Task: estimate the r²SCAN result for Ac4SeS3Te2 (Cm) (remark: doubtful).
Answer: electron effective mass m* 0.59 mₑ